Calculations on alpha-lithium nitride (biaxial ε∥ = -2.4%, (0001) plane) with LDA yield a reciprocal of the direction-averaged inverse hole effective mass of 1.335 mₑ.